Relaxed structures from a DFT study of an adlayer of N(CH3)3 on Al/Cu-terminated η2-CuAl(001) (axes b < c < a)

They can include metastable forms and reference structures, such as a clean host or a free molecule. Learned potentials proposed many of the starting structures, and made any amorphous part.

A slab (Al60C12Cu55H36N4), relaxed in rev-vdW-DF2 with the first 80 atoms held:
167
Lattice="11.861 0 0 -5.7262 10.3872 0 0 0 30" pbc="T T F"
Al 3.222 1.439 6
Cu 5.719 1.651 6.026
Al -0.295 3.516 6
Cu 2.202 3.728 6.026
Al 8.048 5.594 6
Cu -1.315 5.806 6.026
Al 4.531 7.671 6
Cu 7.028 7.883 6.026
Al 1.013 9.749 6
Cu 3.511 9.961 6.026
Al 8.217 1.863 6.053
Al 4.699 3.94 6.053
Al 1.182 6.018 6.053
Al -2.335 8.095 6.053
Al 6.008 10.173 6.053
Cu 1.074 1.818 7.314
Cu 9.417 3.895 7.314
Cu 5.9 5.973 7.314
Cu 2.382 8.05 7.314
Cu -1.135 10.128 7.314
Cu 10.333 1.429 7.399
Cu 6.815 3.507 7.399
Cu 3.298 5.584 7.399
Cu -0.219 7.662 7.399
Cu -3.737 9.739 7.399
Al 5.745 1.694 8.638
Al 2.228 3.772 8.638
Al -1.29 5.849 8.638
Al 7.054 7.926 8.638
Al 3.536 10.004 8.638
Al 2.954 0.985 8.86
Al -0.563 3.063 8.86
Al 7.78 5.14 8.86
Al 4.263 7.217 8.86
Al 0.745 9.295 8.86
Al 0.163 0.276 9.083
Al 8.507 2.353 9.083
Al 4.989 4.431 9.083
Al 1.472 6.508 9.083
Al -2.046 8.586 9.083
Cu 7.436 0.541 10.321
Cu 3.919 2.618 10.321
Cu 0.401 4.696 10.321
Cu -3.116 6.773 10.321
Cu 5.227 8.851 10.321
Cu 4.834 0.152 10.406
Cu 1.317 2.229 10.406
Cu -2.201 4.307 10.406
Cu 6.143 6.384 10.406
Cu 2.625 8.462 10.406
Al 9.552 0.107 11.668
Cu 0.189 0.319 11.694
Al 2.686 0.531 11.72
Al 6.035 2.185 11.668
Cu 8.532 2.397 11.694
Al -0.832 2.608 11.72
Al 2.517 4.262 11.668
Cu 5.015 4.474 11.694
Al 7.512 4.686 11.72
Al -1 6.34 11.668
Cu 1.497 6.551 11.694
Al 3.995 6.763 11.72
Al -4.518 8.417 11.668
Cu -2.02 8.629 11.694
Al 0.477 8.841 11.72
Cu 7.404 0.486 12.982
Cu 3.886 2.564 12.982
Cu 0.369 4.641 12.982
Cu -3.148 6.718 12.982
Cu 5.195 8.796 12.982
Cu 4.802 0.097 13.067
Cu 1.284 2.175 13.067
Cu -2.233 4.252 13.067
Cu 6.111 6.33 13.067
Cu 2.593 8.407 13.067
Al 0.214 0.362 14.305
Al 8.557 2.44 14.305
Al 5.04 4.517 14.305
Al 1.523 6.595 14.305
Al -1.995 8.672 14.305
Al 2.279 3.859 14.531
Al -1.236 5.94 14.528
Al 3.58 10.079 14.519
Al 5.773 1.737 14.568
Al 7.077 7.969 14.569
Al 2.956 1.048 14.747
Al 4.267 7.276 14.743
Al 0.793 9.328 14.747
Al -0.527 3.127 14.768
Al 7.838 5.171 14.752
Cu 10.249 1.292 16.067
Cu 6.724 3.372 16.087
Cu 3.187 5.486 16.108
Cu -0.253 7.515 16.115
Cu -3.811 9.594 16.083
Cu 7.68 1.001 16.197
Cu 4.207 3.073 16.194
Cu 0.674 5.159 16.212
Cu -2.859 7.245 16.196
Cu 5.513 9.288 16.191
Al 0.611 1.03 17.044
Al 5.462 5.267 17.003
Al -1.546 9.398 17.011
Al 8.947 3.107 17.057
Cu 3.067 1.162 17.248
Cu 4.365 7.401 17.246
Al 3.282 9.573 17.231
Cu -0.468 3.225 17.282
Al 2.005 3.37 17.258
Cu 7.878 5.326 17.257
Al -1.538 5.457 17.253
Cu 0.854 9.469 17.254
Al 5.564 1.391 17.508
Al 1.861 7.162 17.469
Al 6.877 7.632 17.517
H 5.69 3.959 19.457
H -2.76 8.907 19.455
H -4.761 10.149 19.536
N 5.738 1.858 19.644
H 7.673 2.703 19.585
H 4.089 3.171 19.616
H 1.99 4.735 19.617
H -0.14 5.761 19.636
N 7.186 8.039 19.635
H 7.632 0.925 19.75
H 3.479 5.716 19.708
N 1.688 6.824 19.671
H -2.771 7.127 19.663
H -0.291 7.544 19.713
H 5.516 9.336 19.712
H 10.65 1.707 19.996
C 5.129 3.164 19.972
C -3.239 8.069 19.985
C 6.568 9.324 20.034
H 3.951 0.817 20.07
C 7.154 1.862 20.069
C 2.448 5.624 20.077
H 7.016 5.986 20.104
C 0.276 6.677 20.082
H 5.477 6.893 20.111
H 3.309 8.123 20.061
H 1.709 8.899 20.058
H -0.296 10.206 20.11
H 0.943 2.617 20.35
C 5.008 0.799 20.376
C 6.541 6.937 20.385
C 2.26 7.998 20.365
C 10.442 1.742 21.078
H 5.162 3.337 21.065
H -3.117 8.206 21.076
H 6.636 9.47 21.126
H 7.222 1.975 21.167
H 2.438 5.515 21.179
H 0.201 6.614 21.185
H 9.779 0.901 21.339
H 9.896 2.695 21.284
C 0.755 2.681 21.434
H 5.092 0.967 21.466
H 6.646 7.11 21.472
H 2.191 7.859 21.461
H 0.369 3.706 21.655
N -0.181 1.644 21.834
H 1.711 2.553 21.967
C -0.432 1.677 23.262
H 10.754 0.854 23.543
H -0.902 2.635 23.591
H 0.513 1.556 23.814

A slab (Al60C12Cu55H36N4), relaxed in rev-vdW-DF2 with the first 80 atoms held:
167
Lattice="11.861 0 0 -5.7262 10.3872 0 0 0 30" pbc="T T F"
Al 3.222 1.439 6
Cu 5.719 1.651 6.026
Al -0.295 3.516 6
Cu 2.202 3.728 6.026
Al 8.048 5.594 6
Cu -1.315 5.806 6.026
Al 4.531 7.671 6
Cu 7.028 7.883 6.026
Al 1.013 9.749 6
Cu 3.511 9.961 6.026
Al 8.217 1.863 6.053
Al 4.699 3.94 6.053
Al 1.182 6.018 6.053
Al -2.335 8.095 6.053
Al 6.008 10.173 6.053
Cu 1.074 1.818 7.314
Cu 9.417 3.895 7.314
Cu 5.9 5.973 7.314
Cu 2.382 8.05 7.314
Cu -1.135 10.128 7.314
Cu 10.333 1.429 7.399
Cu 6.815 3.507 7.399
Cu 3.298 5.584 7.399
Cu -0.219 7.662 7.399
Cu -3.737 9.739 7.399
Al 5.745 1.694 8.638
Al 2.228 3.772 8.638
Al -1.29 5.849 8.638
Al 7.054 7.926 8.638
Al 3.536 10.004 8.638
Al 2.954 0.985 8.86
Al -0.563 3.063 8.86
Al 7.78 5.14 8.86
Al 4.263 7.217 8.86
Al 0.745 9.295 8.86
Al 0.163 0.276 9.083
Al 8.507 2.353 9.083
Al 4.989 4.431 9.083
Al 1.472 6.508 9.083
Al -2.046 8.586 9.083
Cu 7.436 0.541 10.321
Cu 3.919 2.618 10.321
Cu 0.401 4.696 10.321
Cu -3.116 6.773 10.321
Cu 5.227 8.851 10.321
Cu 4.834 0.152 10.406
Cu 1.317 2.229 10.406
Cu -2.201 4.307 10.406
Cu 6.143 6.384 10.406
Cu 2.625 8.462 10.406
Al 9.552 0.107 11.668
Cu 0.189 0.319 11.694
Al 2.686 0.531 11.72
Al 6.035 2.185 11.668
Cu 8.532 2.397 11.694
Al -0.832 2.608 11.72
Al 2.517 4.262 11.668
Cu 5.015 4.474 11.694
Al 7.512 4.686 11.72
Al -1 6.34 11.668
Cu 1.497 6.551 11.694
Al 3.995 6.763 11.72
Al -4.518 8.417 11.668
Cu -2.02 8.629 11.694
Al 0.477 8.841 11.72
Cu 7.404 0.486 12.982
Cu 3.886 2.564 12.982
Cu 0.369 4.641 12.982
Cu -3.148 6.718 12.982
Cu 5.195 8.796 12.982
Cu 4.802 0.097 13.067
Cu 1.284 2.175 13.067
Cu -2.233 4.252 13.067
Cu 6.111 6.33 13.067
Cu 2.593 8.407 13.067
Al 0.214 0.362 14.305
Al 8.557 2.44 14.305
Al 5.04 4.517 14.305
Al 1.523 6.595 14.305
Al -1.995 8.672 14.305
Al 5.805 1.788 14.499
Al 2.277 3.847 14.527
Al -1.247 5.931 14.524
Al 7.106 8.023 14.5
Al 3.558 10.041 14.56
Al 4.313 7.245 14.744
Al 0.745 9.352 14.746
Al 2.984 1.035 14.759
Al -0.535 3.113 14.761
Al 7.809 5.189 14.758
Cu 10.241 1.276 16.078
Cu 6.689 3.386 16.104
Cu 3.25 5.429 16.097
Cu -0.333 7.544 16.099
Cu -3.783 9.571 16.102
Cu 7.711 0.959 16.184
Cu 4.182 3.057 16.189
Cu 0.666 5.145 16.179
Cu -2.861 7.216 16.188
Cu 5.46 9.295 16.183
Al 0.61 1.007 17.032
Al 8.928 3.095 17.038
Al 5.463 1.179 17.148
Al 1.916 7.26 17.074
Al 6.738 7.433 17.149
Cu 4.332 7.372 17.245
Cu 0.844 9.429 17.249
Cu 3.038 1.119 17.264
Cu -0.474 3.213 17.268
Al 1.99 3.363 17.262
Cu 7.856 5.279 17.262
Al -1.537 5.438 17.254
Al 5.337 5.045 17.47
Al -1.679 9.187 17.466
Al 3.338 9.671 17.501
H 11.221 0.664 19.512
H 9.195 1.841 19.52
H 5.06 2.59 19.515
H -3.758 7.842 19.529
H 6.715 3.263 19.636
H 3.163 4.002 19.648
N 5.165 4.693 19.64
N -1.914 8.86 19.65
H -3.878 9.625 19.641
N 3.603 10.123 19.64
H 7.63 0.982 19.664
H -1.658 6.761 19.654
H 5.529 9.267 19.657
H 3.348 5.77 19.766
H -0.146 7.703 19.762
H 3.83 0.552 20.011
C 8.673 1.006 20.012
C 5.683 3.356 20.001
H 7.028 5.62 20.016
C -3.342 8.739 20.012
C 5.033 10.184 20.008
H -0.338 3.488 20.121
C 3.762 4.807 20.096
H 5.618 6.712 20.068
C -1.191 7.652 20.101
H 3.448 8.07 20.107
H 1.904 8.957 20.103
H -0.297 10.153 20.074
C 5.98 5.711 20.34
C -1.356 10.041 20.345
H 1.552 2.037 20.368
C 2.965 9.016 20.386
H 8.711 1.151 21.109
H 5.654 3.219 21.099
H -3.454 8.659 21.11
H 5.144 10.289 21.103
C -0.312 3.699 21.203
H 3.705 4.724 21.197
H -1.232 7.572 21.205
C 1.586 2.252 21.448
H -0.676 4.727 21.355
H 5.905 5.562 21.434
H -1.461 9.918 21.44
H 3.062 9.188 21.474
H -1.018 3.003 21.719
N 1.047 3.577 21.704
H 2.636 2.205 21.779
H 1.022 1.451 21.986
C 1.131 3.92 23.111
H 0.763 4.945 23.268
H 2.178 3.871 23.448
H 0.531 3.235 23.756
